Relaxed structures from a DFT study of these cases:
- Ti on Ga's site with added H near the interface of amorphous Al2O3 on β-Ga2O3(-201)
- Ti on Ga's site near the interface of amorphous Al2O3 on β-Ga2O3(-201)

They can include metastable forms and reference structures, such as a clean host or a free molecule. Learned potentials proposed many of the starting structures, and made any amorphous part.

A periodic cell (Al48Ga59HO162Ti, charge +2), relaxed in r2SCAN:
271
Lattice="10.5862 0 0 0.3246 10.5813 0 0 0 25.3893" pbc="T T T"
Al 0.463 9.919 0.026
Ga 5.977 8.662 0.129
Ga 3.686 6.642 0.21
Ga 9.886 2.241 0.344
Ga 7.833 0.124 0.419
Ga 1.695 4.221 0.437
O 3.38 4.843 0.834
O 5.451 6.928 0.8
O 0.988 2.663 1.101
O 0.398 5.499 1.081
O 7.603 9.063 1.057
O 4.77 9.933 1.111
O 9.595 0.454 1.188
O 3.889 1.894 1.242
O 6.215 3.998 1.163
O 8.391 6.116 1.166
O 6.66 1.41 1.276
O 2.621 7.67 1.291
O 10.492 8.475 1.314
O 1.855 10.415 1.317
O 8.829 3.363 1.423
Ga 6.469 5.863 2.013
Ga 4.351 3.741 2.078
Ga 2.089 1.584 2.224
Ga 1.044 7.165 2.228
Ga 8.699 8.005 2.182
Ga 3.221 9.259 2.152
Ga 5.085 0.77 2.407
Ga 7.283 2.875 2.474
Ga 9.396 4.925 2.467
Ga 10.851 10.097 2.623
O 4.955 5.285 3.137
O 2.782 3.185 3.179
O 7.136 7.334 3.171
O 3.33 0.367 3.298
O 5.52 2.502 3.337
O 9.903 6.696 3.259
O 7.682 4.615 3.361
O 2.071 6.024 3.441
O 4.289 8.184 3.432
O 1.5 8.816 3.402
O 0.646 1.053 3.504
O 9.277 9.422 3.474
O 6.456 10.246 3.536
O 8.328 1.757 3.624
O 10.523 3.922 3.591
Ga 3.793 6.482 3.922
Ga 1.669 4.34 4.049
Ga 5.999 8.516 3.999
Ga 7.807 0.082 4.146
Ga 10.022 2.247 4.137
Ga 3.208 0.503 5.136
Ga 9.763 6.876 5.112
Ga 5.403 2.621 5.178
Ga 7.588 4.749 5.193
Ga 1.39 8.953 5.224
O 4.892 0.953 5.756
O 7.081 3.08 5.786
O 9.276 5.213 5.76
O 0.847 7.289 5.76
O 3.064 9.432 5.782
O 4.252 3.811 5.946
O 1.508 4.476 5.929
O 3.682 6.594 5.856
O 5.872 8.691 5.902
O 7.697 0.25 6
O 2.084 1.69 5.98
O 9.893 2.384 6.001
O 6.442 5.941 5.954
O 8.625 8.044 5.957
O 10.81 10.152 6
Ga 2.699 3.228 6.94
Ga 4.884 5.36 6.896
Ga 1.917 6.225 6.905
Ga 7.076 7.477 6.941
Ga 4.119 8.327 6.911
Ga 0.512 1.129 6.97
Ga 8.125 2.013 7.002
Ga 10.318 4.135 6.974
Ga 9.241 9.581 6.971
Ga 6.272 10.461 6.961
O 3.131 5.011 7.933
O 9.332 0.772 8.005
O 6.57 1.421 8.034
O 0.953 2.904 8.003
O 8.77 3.55 8.034
O 0.396 5.646 8.032
O 5.293 7.101 7.967
O 2.555 7.747 7.984
O 7.469 9.219 7.991
O 4.742 9.849 8.006
O 1.544 0.073 8.233
O 5.894 4.324 8.245
O 8.091 6.427 8.241
O 10.263 8.524 8.237
O 3.72 2.201 8.256
Ga 3.259 0.486 8.709
Ga 1.384 8.959 8.704
Ga 5.426 2.633 8.776
Ga 7.604 4.744 8.77
Ga 9.798 6.835 8.773
Ga 3.004 5.16 9.733
Ga 9.201 0.929 9.845
Ga 0.811 3.058 9.844
Ga 5.229 7.217 9.803
Ga 7.351 9.386 9.835
O 0.316 1.374 10.408
O 4.659 5.585 10.446
O 6.869 7.706 10.437
O 9.038 9.829 10.418
O 2.521 3.521 10.451
O 5.863 0.002 10.629
O 3.134 0.575 10.605
O 8.043 2.127 10.641
O 1.28 9.077 10.609
O 5.273 2.786 10.679
O 10.251 4.249 10.651
O 7.501 4.895 10.661
O 1.897 6.343 10.68
O 9.707 6.999 10.665
O 4.013 8.37 10.66
Ga 1.328 0.291 11.627
Ga 3.542 2.249 11.56
Ga 5.795 4.537 11.645
Ti 2.477 7.861 11.612
Ga 6.51 1.532 11.666
Ga 8.696 3.651 11.659
Ga 0.219 5.764 11.722
Ga 7.904 6.649 11.708
Ga 10.058 8.752 11.652
Ga 4.68 9.992 11.666
H 3.442 4.371 11.847
O 1.998 1.824 12.597
O 3.998 4.118 12.609
O 10.707 10.28 12.615
O 4.723 1.19 12.723
O 6.894 3.308 12.742
O 6.322 6.07 12.675
O 8.539 8.176 12.674
O 2.869 9.608 12.666
O 7.537 0.448 12.841
O 9.738 2.58 12.831
O 9.121 5.424 12.773
O 0.727 7.547 12.789
O 5.703 8.904 12.829
O 1.326 4.707 12.858
O 3.469 6.892 12.974
Ga 9.234 0.905 13.373
Ga 0.846 3.005 13.403
Ga 7.387 9.36 13.447
Ga 5.209 7.27 13.496
Ga 2.844 5.314 13.662
Al 2.777 9.741 14.46
Al 4.657 1.208 14.553
Al 6.884 3.385 14.564
Al 9.134 5.506 14.615
Al 0.542 7.666 14.636
O 4.444 10.143 14.919
O 6.29 1.758 14.985
O 1.29 0.284 15.118
O 8.549 3.88 15.052
O 0.197 5.979 15.103
O 9.084 0.993 15.194
O 0.752 2.96 15.223
O 5.644 4.534 15.205
O 2.153 8.241 15.177
O 3.517 2.338 15.344
O 7.995 6.683 15.307
O 5.32 7.368 15.323
O 7.251 9.492 15.27
O 2.897 5.112 15.403
O 9.962 8.774 15.404
Al 1.84 1.734 16.032
Al 6.429 6.075 15.954
Al 7.282 0.694 16.145
Al 9.623 2.749 16.224
Al 4.071 3.882 16.164
Al 5.546 9.058 16.187
Al 10.477 10.371 16.202
Al 1.329 5.15 16.533
Al 8.444 8.3 16.458
O 5.613 0.145 17.041
O 7.947 2.291 17.029
Al 2.323 8.318 17.011
O 0.108 1.402 17.12
O 10.444 4.184 17.204
O 8.704 10.217 17.249
O 6.729 8.075 17.345
O 3.939 9.055 17.256
O 6.937 5.231 17.399
O 1.47 6.788 17.358
O 1.031 9.493 17.441
O 2.6 1.042 17.548
O 2.613 4.122 17.475
O 5.082 3.512 17.688
O 9.294 7.18 17.708
Al 4.08 0.142 17.937
Al 6.971 3.39 18.119
Al 1.067 0.451 18.307
Al 8.212 5.918 18.386
Al 0.307 7.393 18.724
Al 3.791 4.089 18.765
Al 7.784 0.498 18.866
Al 10.2 4.071 18.95
O 8.449 4.224 19.007
Al 6.611 8.238 19.136
O 6.621 1.881 19.162
O 10.685 5.72 19.568
O 2.095 7.893 19.605
O 4.369 0.421 19.676
O 4.157 5.545 19.671
O 7.473 6.777 19.733
O 4.907 8.319 19.717
O 7.537 9.597 19.723
O 9.149 0.662 19.9
O 0.467 2.837 19.858
O 10.292 8.566 19.931
O 1.17 0.15 19.965
O 3.483 2.901 20.023
Al 3.592 7.158 20.134
Al 5.215 2.04 20.293
Al 1.934 3.035 20.839
Al 4.409 9.691 20.81
Al 10.528 1.245 20.925
Al 1.228 9.084 20.861
Al 9.054 9.57 20.894
O 5.812 3.697 20.961
Al 5.026 5.277 21.348
Al 0.322 5.792 21.322
Al 7.982 6.466 21.412
O 1.66 4.63 21.676
O 9.239 5.209 21.847
O 4.081 6.838 21.813
O 2.91 9.396 21.773
O 8.645 8.002 21.936
O 10.599 10.21 21.934
O 5.404 1.45 21.984
O 1.563 1.79 21.968
O 0.91 7.3 21.999
O 6.402 6.214 22.087
O 5.541 9.291 22.096
O 9.494 2.183 22.244
O 8.144 10.522 22.326
Al 6.16 0.041 22.758
Al 5.609 3.112 22.767
O 4.29 4.38 22.767
Al 5.481 7.616 22.839
Al 8.892 3.708 22.906
Al 9.256 0.624 23.226
Al 2.65 4.733 23.175
O 7.193 3.682 23.493
Al 3.103 9.383 23.565
Al 1.74 1.692 23.69
Al 0.981 7.346 23.736
Al 8.626 8.264 23.686
O 6.918 7.937 24.005
O 3.057 0.503 24.108
O 2.066 3.379 24.159
O 2.189 6.102 24.224
O 9.869 7.016 24.243
O 4.266 8.128 24.201
O 1.525 8.927 24.269
O 0.237 1.005 24.37
O 5.273 2.397 24.415
O 9.757 4.115 24.421
O 9.408 9.705 24.415
O 6.205 10.475 24.515
O 8.26 1.652 24.685
Al 4.491 0.951 25.144
Al 6.823 2.861 25.143
Al 9.584 5.634 25.296

A periodic cell (Al48Ga59HO162Ti, charge +1, net moment 1 μB), relaxed in r2SCAN:
271
Lattice="10.5862 0 0 0.3246 10.5813 0 0 0 25.3893" pbc="T T T"
Al 0.462 9.922 0.028
Ga 5.973 8.665 0.13
Ga 3.682 6.643 0.215
Ga 9.884 2.242 0.345
Ga 7.83 0.128 0.419
Ga 1.692 4.221 0.443
O 3.379 4.843 0.83
O 5.449 6.927 0.795
O 7.605 9.064 1.048
O 0.986 2.66 1.096
O 0.398 5.5 1.079
O 4.767 9.936 1.109
O 9.594 0.455 1.184
O 3.885 1.897 1.241
O 6.21 4.003 1.163
O 8.39 6.117 1.165
O 6.656 1.415 1.27
O 2.614 7.674 1.288
O 10.488 8.476 1.313
O 1.852 10.415 1.316
O 8.82 3.366 1.413
Ga 6.463 5.864 2.017
Ga 4.346 3.744 2.083
Ga 2.083 1.585 2.228
Ga 1.04 7.167 2.237
Ga 8.695 8.006 2.185
Ga 3.216 9.261 2.158
Ga 5.076 0.774 2.412
Ga 7.277 2.876 2.477
Ga 9.391 4.926 2.471
Ga 10.844 10.096 2.626
O 4.945 5.29 3.132
O 2.773 3.189 3.172
O 7.128 7.339 3.161
O 3.323 0.37 3.297
O 5.512 2.504 3.335
O 9.899 6.697 3.262
O 7.677 4.614 3.354
O 2.068 6.016 3.432
O 4.285 8.179 3.421
O 1.491 8.814 3.405
O 0.638 1.054 3.498
O 9.267 9.425 3.467
O 6.456 10.244 3.519
O 8.327 1.749 3.611
O 10.523 3.914 3.581
Ga 3.783 6.481 3.933
Ga 5.99 8.519 3.998
Ga 10.016 2.244 4.144
Ga 1.665 4.338 4.065
Ga 7.8 0.081 4.155
Ga 3.193 0.515 5.143
Ga 9.768 6.867 5.125
Ga 5.387 2.62 5.185
Ga 7.578 4.74 5.192
Ga 1.377 8.949 5.234
O 4.889 0.942 5.736
O 9.269 5.2 5.741
O 7.074 3.067 5.768
O 0.854 7.278 5.76
O 3.057 9.432 5.758
O 4.227 3.815 5.926
O 1.497 4.478 5.935
O 6.424 5.94 5.913
O 3.666 6.594 5.852
O 5.866 8.696 5.891
O 7.685 0.242 6.003
O 2.066 1.707 5.965
O 9.873 2.375 5.997
O 8.625 8.045 5.951
O 10.796 10.153 5.994
Ga 4.865 5.35 6.883
Ga 1.909 6.222 6.949
Ga 7.074 7.467 6.913
Ga 4.1 8.342 6.905
Ga 0.506 1.129 6.975
Ga 8.109 2.006 7.01
Ga 2.683 3.24 6.965
Ga 10.301 4.131 6.976
Ga 9.233 9.58 6.99
Ga 6.256 10.464 6.975
O 5.295 7.087 7.895
O 9.316 0.76 8.007
O 6.55 1.425 8.026
O 0.922 2.892 7.99
O 8.75 3.544 8.021
O 3.118 5.012 7.968
O 0.358 5.648 8.014
O 2.558 7.763 7.987
O 7.449 9.211 7.999
O 4.719 9.856 8.001
O 1.547 0.069 8.217
O 3.73 2.19 8.212
O 5.897 4.323 8.213
O 8.076 6.41 8.221
O 10.264 8.515 8.233
Ga 3.251 0.503 8.745
Ga 1.38 8.962 8.734
Ga 5.412 2.643 8.79
Ga 7.598 4.73 8.796
Ga 9.776 6.834 8.792
Ga 5.3 7.075 9.698
Ga 0.763 3.036 9.841
Ga 2.95 5.133 9.821
Ga 9.182 0.897 9.855
Ga 7.315 9.366 9.856
O 0.291 1.35 10.402
O 2.469 3.457 10.39
O 4.649 5.545 10.425
O 6.87 7.662 10.419
O 9.015 9.799 10.422
O 3.122 0.632 10.618
O 8.033 2.109 10.629
O 10.185 4.219 10.628
O 1.305 9.104 10.609
O 5.285 2.762 10.664
O 7.455 4.884 10.671
O 1.784 6.273 10.661
O 9.661 6.988 10.667
O 4.219 8.312 10.7
O 6.176 10.571 10.668
H 4.843 8.151 11.447
Ga 1.337 0.296 11.617
Ga 6.506 1.547 11.657
Ga 3.505 2.454 11.654
Ga 8.657 3.641 11.67
Ga 5.693 4.511 11.713
Ga 0.223 5.725 11.688
Ga 7.886 6.609 11.718
Ti 2.385 7.837 11.727
Ga 10.035 8.724 11.672
Ga 4.636 10.187 11.765
O 1.974 1.818 12.625
O 10.702 10.262 12.616
O 6.923 3.291 12.747
O 4.117 3.962 12.67
O 6.301 6.062 12.698
O 8.487 8.165 12.669
O 2.922 9.671 12.676
O 7.504 0.432 12.85
O 4.726 1.22 12.76
O 9.701 2.553 12.837
O 9.099 5.398 12.778
O 0.625 7.507 12.808
O 5.635 8.859 12.824
O 1.283 4.663 12.863
O 3.478 6.817 12.984
Ga 9.211 0.873 13.367
Ga 0.801 2.985 13.41
Ga 7.332 9.34 13.43
Ga 2.945 5.115 13.491
Ga 5.171 7.21 13.576
Al 2.787 9.755 14.455
Al 4.664 1.226 14.578
Al 6.883 3.389 14.556
Al 9.13 5.495 14.612
Al 0.543 7.641 14.632
O 4.455 10.153 14.94
O 6.296 1.769 15.014
O 1.287 0.268 15.143
O 8.543 3.874 15.079
O 10.766 5.968 15.126
O 9.075 0.972 15.196
O 0.729 2.928 15.234
O 5.665 4.547 15.226
O 2.156 8.248 15.156
O 2.876 5.055 15.291
O 7.998 6.677 15.323
O 7.237 9.486 15.264
O 3.512 2.323 15.379
O 5.317 7.361 15.384
O 9.97 8.759 15.412
Al 1.838 1.726 16.038
Al 6.442 6.068 15.983
Al 7.301 0.684 16.136
Al 4.059 3.904 16.132
Al 9.632 2.741 16.232
Al 5.558 9.063 16.203
Al 10.487 10.358 16.194
Al 1.349 5.154 16.47
Al 8.455 8.293 16.457
Al 2.334 8.317 16.978
O 5.627 0.142 17.064
O 0.101 1.381 17.134
O 7.969 2.264 17.067
O 10.47 4.176 17.202
O 8.709 10.198 17.247
O 1.494 6.788 17.342
O 3.941 9.059 17.266
O 6.946 5.231 17.43
O 6.746 8.077 17.358
O 2.644 4.172 17.451
O 1.034 9.47 17.453
O 2.594 1.041 17.564
O 5.093 3.511 17.678
O 9.309 7.18 17.715
Al 4.082 0.148 17.94
Al 6.978 3.391 18.12
Al 1.065 0.432 18.308
Al 8.233 5.92 18.4
Al 3.809 4.103 18.746
Al 0.329 7.404 18.708
Al 7.792 0.516 18.847
Al 10.223 4.078 18.939
O 8.471 4.226 19.015
Al 6.626 8.249 19.139
O 6.624 1.892 19.177
O 10.701 5.728 19.565
O 2.1 7.887 19.623
O 4.367 0.429 19.683
O 4.176 5.55 19.672
O 7.487 6.787 19.741
O 4.919 8.325 19.721
O 7.545 9.613 19.724
O 9.155 0.669 19.895
O 0.477 2.844 19.862
O 10.299 8.568 19.932
O 1.174 0.149 19.97
O 3.491 2.919 20.014
Al 3.604 7.161 20.129
Al 5.215 2.049 20.295
Al 1.944 3.045 20.835
Al 4.412 9.696 20.811
Al 10.535 1.252 20.919
Al 1.231 9.082 20.864
Al 9.059 9.582 20.885
O 5.818 3.703 20.974
Al 5.033 5.282 21.35
Al 0.329 5.801 21.317
Al 7.99 6.476 21.417
O 1.666 4.638 21.678
O 4.088 6.844 21.813
O 2.914 9.402 21.779
O 9.246 5.22 21.85
O 8.648 8.014 21.94
O 10.602 10.218 21.933
O 5.4 1.457 21.988
O 1.575 1.799 21.967
O 0.91 7.307 22.006
O 6.409 6.22 22.091
O 5.545 9.297 22.097
O 9.501 2.191 22.243
O 8.146 10.534 22.324
Al 6.163 0.05 22.756
Al 5.612 3.119 22.771
O 4.293 4.389 22.773
Al 5.484 7.623 22.839
Al 8.897 3.716 22.904
Al 9.26 0.63 23.223
Al 2.652 4.739 23.178
O 7.199 3.688 23.498
Al 3.104 9.389 23.568
Al 1.742 1.698 23.689
Al 0.981 7.351 23.741
Al 8.627 8.27 23.689
O 6.919 7.942 24.005
O 3.059 0.509 24.111
O 2.066 3.385 24.16
O 2.192 6.11 24.225
O 9.869 7.021 24.247
O 4.268 8.136 24.201
O 1.526 8.932 24.271
O 0.239 1.009 24.368
O 5.276 2.403 24.417
O 9.761 4.121 24.418
O 9.411 9.71 24.413
O 6.206 10.48 24.513
O 8.262 1.654 24.682
Al 4.494 0.956 25.147
Al 6.827 2.866 25.149
Al 9.584 5.636 25.299

A periodic cell (Al48Ga59HO162Ti, charge +1, net moment 1 μB), relaxed in r2SCAN:
271
Lattice="10.5862 0 0 0.3246 10.5813 0 0 0 25.3893" pbc="T T T"
Al 0.461 9.921 0.028
Ga 5.973 8.665 0.13
Ga 3.682 6.643 0.214
Ga 9.883 2.24 0.345
Ga 7.83 0.126 0.418
Ga 1.692 4.22 0.444
O 3.379 4.842 0.829
O 5.449 6.927 0.793
O 7.605 9.063 1.048
O 0.985 2.659 1.096
O 0.397 5.5 1.078
O 4.768 9.935 1.109
O 9.593 0.454 1.184
O 3.885 1.894 1.242
O 6.211 4.002 1.163
O 8.389 6.117 1.165
O 6.658 1.413 1.27
O 2.616 7.674 1.288
O 10.49 8.476 1.312
O 1.852 10.415 1.317
O 8.819 3.367 1.413
Ga 6.463 5.865 2.016
Ga 4.348 3.743 2.081
Ga 2.084 1.585 2.229
Ga 1.041 7.168 2.235
Ga 8.695 8.006 2.184
Ga 3.219 9.261 2.159
Ga 5.08 0.77 2.412
Ga 7.28 2.876 2.477
Ga 9.39 4.926 2.471
Ga 10.847 10.097 2.626
O 4.947 5.29 3.13
O 2.773 3.19 3.168
O 7.13 7.338 3.163
O 3.325 0.367 3.3
O 5.518 2.502 3.33
O 9.899 6.697 3.259
O 7.678 4.615 3.36
O 2.071 6.02 3.431
O 4.291 8.18 3.422
O 1.496 8.817 3.405
O 0.638 1.056 3.499
O 9.271 9.424 3.466
O 6.46 10.241 3.521
O 8.331 1.751 3.612
O 10.522 3.915 3.579
Ga 3.788 6.483 3.932
Ga 5.995 8.516 4.008
Ga 10.018 2.246 4.149
Ga 1.664 4.341 4.055
Ga 7.804 0.081 4.152
Ga 3.204 0.497 5.148
Ga 9.756 6.872 5.12
Ga 5.402 2.617 5.177
Ga 7.584 4.747 5.199
Ga 1.383 8.949 5.234
O 4.898 0.943 5.731
O 9.277 5.202 5.747
O 0.847 7.278 5.747
O 7.084 3.071 5.769
O 3.063 9.419 5.771
O 4.242 3.815 5.905
O 1.501 4.472 5.927
O 6.434 5.949 5.933
O 3.674 6.595 5.85
O 5.868 8.695 5.899
O 7.697 0.246 5.998
O 2.069 1.688 5.967
O 9.883 2.381 6.004
O 8.614 8.041 5.951
O 10.804 10.153 5.996
Ga 2.699 3.22 6.927
Ga 4.882 5.358 6.879
Ga 1.906 6.223 6.92
Ga 4.109 8.332 6.933
Ga 0.509 1.125 6.99
Ga 8.123 2.013 7.011
Ga 10.305 4.131 6.988
Ga 7.063 7.476 6.951
Ga 9.236 9.576 6.978
Ga 6.263 10.461 6.965
O 3.144 4.992 7.898
O 9.332 0.769 8.008
O 6.572 1.414 8.016
O 0.935 2.902 8.004
O 8.747 3.558 8.035
O 0.381 5.646 8.024
O 5.287 7.105 7.96
O 2.541 7.738 7.986
O 7.466 9.217 7.989
O 4.724 9.872 7.991
O 1.548 0.061 8.234
O 3.737 2.19 8.211
O 5.888 4.306 8.212
O 8.084 6.41 8.224
O 10.264 8.508 8.222
Ga 1.38 8.953 8.734
Ga 3.253 0.5 8.761
Ga 5.433 2.614 8.783
Ga 7.575 4.746 8.804
Ga 9.781 6.827 8.781
Ga 3.167 5.008 9.701
Ga 5.192 7.277 9.812
Ga 7.355 9.384 9.842
Ga 9.211 0.917 9.856
Ga 0.788 3.073 9.858
O 0.316 1.377 10.417
O 2.517 3.453 10.398
O 4.722 5.598 10.423
O 6.875 7.701 10.411
O 9.046 9.817 10.411
O 5.879 0.011 10.614
O 3.124 0.64 10.629
O 8.043 2.109 10.633
O 4.063 8.463 10.629
O 1.242 9.03 10.61
O 5.305 2.779 10.654
O 10.221 4.246 10.697
O 7.483 4.894 10.683
O 1.949 6.097 10.718
O 9.679 6.984 10.661
H 2.051 5.425 11.436
Ga 1.369 0.323 11.638
Ga 4.675 10.009 11.64
Ga 6.497 1.528 11.662
Ga 3.555 2.403 11.666
Ga 8.65 3.625 11.666
Ga 5.72 4.525 11.714
Ga 7.842 6.654 11.707
Ti 2.481 7.909 11.71
Ga 10.065 8.749 11.654
Ga 10.649 5.782 11.833
O 1.996 1.848 12.641
O 10.729 10.282 12.616
O 4.748 1.181 12.723
O 6.933 3.294 12.75
O 4.134 3.97 12.659
O 6.313 6.072 12.708
O 8.52 8.178 12.657
O 2.909 9.675 12.687
O 7.547 0.449 12.844
O 1.351 4.721 12.833
O 9.055 5.414 12.831
O 0.63 7.482 12.798
O 5.7 8.917 12.846
O 9.727 2.589 12.853
O 3.489 6.824 12.985
Ga 9.246 0.9 13.37
Ga 0.834 3.03 13.407
Ga 7.381 9.364 13.441
Ga 5.191 7.285 13.503
Ga 3.03 5.128 13.557
Al 4.666 1.211 14.536
Al 2.786 9.755 14.462
Al 6.877 3.382 14.559
Al 0.544 7.633 14.629
Al 9.111 5.494 14.663
O 4.45 10.154 14.95
O 6.293 1.758 15.008
O 1.286 0.273 15.143
O 8.533 3.866 15.099
O 10.766 5.955 15.122
O 9.088 0.984 15.199
O 0.748 2.953 15.232
O 5.654 4.536 15.226
O 2.152 8.244 15.156
O 2.89 5.057 15.334
O 7.99 6.686 15.341
O 5.318 7.376 15.339
O 7.258 9.494 15.274
O 3.522 2.317 15.361
O 9.973 8.755 15.407
Al 1.847 1.731 16.032
Al 6.417 6.08 15.969
Al 7.295 0.677 16.138
Al 4.068 3.879 16.15
Al 9.629 2.731 16.236
Al 5.553 9.059 16.188
Al 10.491 10.357 16.193
Al 1.343 5.138 16.486
Al 8.451 8.3 16.459
Al 2.331 8.309 16.981
O 5.635 0.132 17.071
O 0.11 1.388 17.13
O 7.963 2.252 17.077
O 10.456 4.173 17.206
O 8.718 10.196 17.247
O 1.488 6.78 17.344
O 3.939 9.05 17.264
O 6.927 5.233 17.418
O 6.735 8.072 17.353
O 1.037 9.471 17.449
O 2.627 4.141 17.464
O 2.602 1.039 17.556
O 5.085 3.503 17.69
O 9.303 7.178 17.715
Al 4.085 0.14 17.936
Al 6.971 3.389 18.122
Al 1.073 0.434 18.302
Al 8.21 5.925 18.389
Al 0.322 7.399 18.711
Al 7.787 0.519 18.843
Al 3.797 4.095 18.756
Al 10.208 4.081 18.944
O 8.456 4.233 19.01
Al 6.616 8.252 19.134
O 6.618 1.893 19.182
O 10.697 5.726 19.567
O 2.094 7.887 19.62
O 4.363 0.427 19.681
O 4.165 5.547 19.673
O 7.475 6.789 19.738
O 4.911 8.324 19.721
O 7.539 9.613 19.719
O 9.146 0.669 19.896
O 0.465 2.847 19.866
O 10.294 8.568 19.93
O 1.168 0.152 19.966
O 3.482 2.914 20.024
Al 3.597 7.16 20.129
Al 5.209 2.046 20.297
Al 1.934 3.045 20.839
Al 4.406 9.696 20.81
Al 10.527 1.252 20.917
Al 1.225 9.084 20.861
Al 9.053 9.583 20.881
O 5.811 3.703 20.974
Al 0.324 5.801 21.319
Al 5.026 5.282 21.351
Al 7.983 6.475 21.412
O 1.66 4.637 21.681
O 9.239 5.218 21.848
O 4.082 6.843 21.813
O 2.908 9.402 21.777
O 8.643 8.012 21.936
O 10.597 10.217 21.931
O 5.395 1.456 21.99
O 1.567 1.797 21.968
O 0.906 7.307 22.005
O 6.404 6.219 22.09
O 5.539 9.297 22.096
O 9.494 2.19 22.243
O 8.142 10.531 22.324
Al 6.159 0.048 22.756
Al 5.608 3.119 22.772
O 4.289 4.39 22.776
Al 5.481 7.622 22.838
Al 8.892 3.715 22.904
Al 9.257 0.628 23.222
Al 2.648 4.738 23.18
O 7.194 3.687 23.497
Al 3.102 9.388 23.567
Al 1.739 1.696 23.69
Al 0.978 7.351 23.74
Al 8.625 8.27 23.685
O 6.917 7.943 24.003
O 3.057 0.508 24.11
O 2.064 3.384 24.161
O 2.189 6.11 24.225
O 9.866 7.021 24.246
O 4.265 8.135 24.2
O 1.524 8.932 24.27
O 0.237 1.007 24.368
O 5.273 2.402 24.418
O 9.758 4.122 24.416
O 9.409 9.709 24.412
O 6.204 10.479 24.513
O 8.261 1.653 24.682
Al 4.491 0.955 25.147
Al 6.824 2.864 25.149
Al 9.583 5.636 25.298
